HSE12s predicts that a (010)-oriented monoclinic Zr₂CoSi₂ surface (C2/m) (slab thickness = 7.7 Å) has a calculated bandgap of 0.00 eV.